Computed values

## Cs3La3UTe8 (R-3m, rhombohedral)
r2SCAN+rVV10 results
on-site magnetic moment m_U: 2.16 μ_B